Simulation summary

| Compound | Space group | System | Theory | Density of states within about 0.4 eV of the Fermi level [states/eV per atom] |
|---|---|---|---|---|
| Mg3Zn8Sn | No. 156 | neutral zinc vacancy (site 3 of 4), 36-atom cell | r2SCAN+D3(BJ) | 0.295 |
| Sr4PdZn3 | Pmm2 | Al substituting for Zn (site 3 of 3), 1 in 12 | DFT (PBEsol) | 0.691 |